Compound  Symmetry  Functional  Formation energy from the elements [eV atom⁻¹]
Ti5B4S3  P-6m2  GGA-PBE  -1.25
Cs2CN2  C2/m  r²SCAN  -0.56
Ba2Cu3O4Cl2  I4/mmm  r2SCAN+rVV10  -1.81
GdRh4Pb  F-43m  r²SCAN  -0.40